Crystal, Space group, Theory, Volume per atom [A^3/atom]
Al₆NbTi, Cmmm, PBEsol, 15.6